DFT results

P42/nmc tetragonal Hf0.5Zr0.5O2 containing 6.25% titanium on the metal sites, Hf15Zr15Ti2O64 SQS supercell, one configuration, matched to the polar phase's (111) plane at -1% biaxial strain, own lowest-energy orientation by r2SCAN+rVV10 (remark: the tetragonal cell is distorted, and is tetragonal only on average) => average effective coordination number of Ti 4.3, average bond length lav of Ti 1.882 angstrom, average effective coordination number of Hf 6.3, average bond length lav of Hf 2.115 angstrom, average effective coordination number of Zr 6.7, average bond length lav of Zr 2.149 angstrom
elemental silicon (Si), B_Si–Si_i, charge 0, spin 1/2, about Cs symmetry, nucleus: Si with 4 Si at 2.34 to 2.35 Å, 3.48 Å from the atom with the most spin, mean of 2 alike by r2SCAN on HSE06 geometries (remark: this charge is never the stable one) => integrated spin magnetization in the atom's Voronoi volume 0.031 electrons